tin(II) oxide carbodiimide (Pccn, orthorhombic), F$_{O}$ defect, μ$_i$ fixed by the host's decomposition phases / r2SCAN with HSE06 band edges / formation energy with Fermi level at valence band top (charge +1): -0.44 eV
La$_2$Pt$_4$Ga$_5$ (Fmmm, orthorhombic) / r2SCAN meta-GGA / field gradient Vzz (Pt): -11.4 ×10²¹ V/m² / field gradient's asymmetry (Pt): 0.67
TaMnIrPt (Pmmm, orthorhombic) / r2SCAN meta-GGA / field gradient Vzz (Ta): 4.00 ×10²¹ V/m² / field gradient's asymmetry (Ta): 0.63 / quadrupole coupling size (Ta): 307 MHz / highest NQR line (Ta): 62.9 MHz
C$_{11}$H$_{14}$AuCl$_4$NOS (P-1, triclinic) / r2SCAN+rVV10 / quadrupole coupling size (Au): 26.1 MHz / highest NQR line (Au): 14.9 MHz
tricalcium tungstate (R-3, rhombohedral), Ca$_{W}$ defect, 3b (0 0 0.5), allowed μ$_i$ giving the lowest defect E$_{form}$ / r2SCAN with HSE06 band edges (remark: further charges may be stable) / formation energy with Fermi level in mid gap: 5.44 eV
Ca$_2$Pt$_4$Ga$_3$Sn (P-4m2, tetragonal) / r2SCAN meta-GGA / shear modulus: 34.0 GPa / Young's modulus: 92.8 GPa / universal anisotropy index: 0.40
La3(BO3)S3 (P-1) / r2SCAN meta-GGA / electron polaron mass: 1.5 m_e / hole polaron mass: 2.1 m_e
low quartz (silica), V$_{O}$–N$_{O}$ center / HSE06 hybrid DFT (remark: shallow levels aren't counted) / lowest stable charge: -1 e
Ca5(PO4)3F (P63/m), at 300 K / r2SCAN meta-GGA / frequency below which heat is carried in 100 nm grains (90%): 253 cm-1
Tl(NH$_3$)$_2$Cl (C2/c, monoclinic) / r2SCAN+rVV10 / rms displacement at 298 K (H, a): 0.307 Å / rms displacement at 298 K (H, b): 0.292 Å / rms displacement at 298 K (H, c): 0.349 Å / rms displacement at 298 K (Cl, a): 0.203 Å / rms displacement at 298 K (Cl, b): 0.193 Å / rms displacement at 298 K (Cl, c): 0.179 Å
zinc orthostannate (Cmmm, orthorhombic), Sb$_{Sn}$ defect, at the chemical potential limit most favorable to the defect / r2SCAN with HSE06 band edges (remark: further charges may be stable) / formation energy with Fermi level at valence band top (charge 0): 0.17 eV
Co8PdS8 (Fm-3m), neutral Pd vacancy, Pd-rich / r2SCAN meta-GGA (remark: ends as Co on Pd's site beside a vacancy of Co) / formation energy: 0.88 eV
Zr$_2$Co (I4/mcm, tetragonal) / r2SCAN with spin–orbit coupling / orbital moments (spins along [110], Co): 0.039 μB / orbital moments (spins along c, Co): 0.046 μB
Bi12SiO20 (I23), on the r2SCAN structure / an optimally tuned hybrid with spin-orbit coupling / calculated least direct gap: 3.85 eV
Cu2IrS4 (Imma), 193Ir Mössbauer spectrum / r2SCAN meta-GGA / quadrupole splitting (Ir): -2.37 mm/s / field gradient Vzz (Ir): -14.3 ×10²¹ V/m² / field gradient's asymmetry (Ir): 0.69
half-Heusler TiRhSb (F-43m) / HSE06 with spin–orbit coupling / undoped carriers of each sign (900 K): 8.3e+16 per cm³
FeAuO$_4$ (I4$_1$md, tetragonal), 197Au Mössbauer spectrum / r2SCAN meta-GGA / quadrupole splitting (Au): -0.33 mm/s / field gradient Vzz (Au): -2.78 ×10²¹ V/m² / field gradient's asymmetry (Au): 0.89
bismuth phosphate (10-10)/copper aluminum disulfide (101) heterointerface / r2SCAN+rVV10 with HSE06 band edges / valence offset (film less substrate): -3.35 eV / conduction offset (film less substrate): -1.57 eV
Ba$_3$MgIr$_2$O$_9$ (P-3m1, trigonal), 193Ir Mössbauer spectrum / r2SCAN meta-GGA / quadrupole splitting (Ir): -0.36 mm/s / field gradient Vzz (Ir): -2.34 ×10²¹ V/m² / field gradient's asymmetry (Ir): 0.00
Cr$_2$RhC (R-3m, rhombohedral) / r2SCAN meta-GGA / Curie Weiss temperature: -639 K
Zn$_2$Sn$_2$Sb$_3$P (C2, monoclinic) / HSE06 with spin–orbit coupling / undoped Seebeck coefficient (best conducting, 300 K): 15 μV/K
silicon-III, valence-band holes / HSE06 with spin–orbit coupling / highest power factor over relaxation time (with a coefficient of at least 100 microvolt per K, 300 K): 5.8 ×10¹⁰ W/(m K² s) / highest power factor over relaxation time (with a coefficient of at least 100 microvolt per K, 600 K): 19 ×10¹⁰ W/(m K² s)
SrSi$_7$N$_{10}$ (Pc, monoclinic), N$_{i}$ defect, at the chemical potential limit most favorable to the defect / r2SCAN with HSE06 band edges / formation energy with Fermi level at valence band top (charge +3): 1.43 eV
BaSrNiRh (R3m, rhombohedral) / r2SCAN+rVV10 / field gradient Vzz (Rh): 0.31 ×10²¹ V/m² / field gradient's asymmetry (Rh): 0.00
CaCu$_2$O$_3$ (Pmmn, orthorhombic), 2p core orbital of copper, reference: copper, in space group 225 / r2SCAN meta-GGA (remark: Divalent Cu's line probably comes out about 2 eV too low, so even the shift's sign may be wrong) / binding energy from the valence band top: 931.51 eV / binding energy shift: -1.19 eV / screening part of the shift: -0.95 eV
boron phosphide (110)/iridium triantimonide (110) heterointerface / r2SCAN+rVV10 with HSE06 band edges / valence offset (film less substrate): -1.22 eV / conduction offset (film less substrate): 0.03 eV
Sc$_3$PdAu$_2$ (P4/mmm, tetragonal), 197Au Mössbauer spectrum / r2SCAN meta-GGA / quadrupole splitting (Au): -0.15 mm/s / field gradient Vzz (Au): -1.43 ×10²¹ V/m² / field gradient's asymmetry (Au): 0.00
AuSc$_4$Se$_3$ (P2/c, monoclinic) / r2SCAN meta-GGA / field gradient Vzz (Au): 19.0 ×10²¹ V/m² / field gradient's asymmetry (Au): 0.90 / quadrupole coupling size (Au): 251 MHz / highest NQR line (Au): 142 MHz
AgMnSnSe4 (Imma) / r2SCAN with spin–orbit coupling / orbital moments (spins along c, Mn): 0.021 μB / orbital moments (spins along a, Mn): 0.014 μB
Sr$_2$IrBiN (P4/mmm, tetragonal) / r2SCAN+rVV10 / quadrupole coupling size (Ir): 1129 MHz / highest NQR line (Ir): 564 MHz
BiCrWO$_6$ (P4$_2$nm, tetragonal) / r2SCAN with spin–orbit coupling / magnetic anisotropy constant: 0.063 MJ/m³ / magnetic anisotropy energy: 0.044 meV per magnetic atom
TlRhNpSe$_3$ (Cmcm, orthorhombic) / r2SCAN+rVV10 / field gradient Vzz (Tl): -10.3 ×10²¹ V/m² / field gradient's asymmetry (Tl): 0.45 / field gradient Vzz (Rh): 9.13 ×10²¹ V/m² / field gradient's asymmetry (Rh): 0.76